Within EV93, the Cs2Cd2OSe2(0 1 0) surface in C2/m (4.3 Å slab) is found to have an electron affinity of 1.3 eV.